Calculated properties

We ran DFT-r2SCAN on substitutional carbon (C_O) near the interface in an amorphous Al₂O₃-on-In₃GaZn₂O₈ stack, both layers amorphous (d_int = 5.3 Å (in a-In₃GaZn₂O₈, from interface #1)) (remark: one site in one model; one charge is only metastable; includes a wider rearrangement of the stack; an unsure charge correction; the same calculation in HSE06 missed its lab check) and found that its trap energy ET − EV for the +6/+5 transition, with respect to the a-In₃GaZn₂O₈ valence band is 3.94 eV.

When interstitial O near the interface of amorphous HfO2 on amorphous In3GaZn2O8 (0.8 Å into the amorphous HfO2 from interface 2, bonded to 3 Hf + 1 Zn at charge 0, bonded to 3 Hf + 1 Zn at charge -2) is calculated with TASK (remark: one site in one model; a metastable level in HSE06; the same calculation in HSE06 missed its lab check), the trap energy ET − EV for the 0/-1 transition, with respect to the a-In₃GaZn₂O₈ valence band is 1.06 eV and the trap energy ET − EV for the -1/-2 transition, with respect to the a-In₃GaZn₂O₈ valence band is 0.83 eV.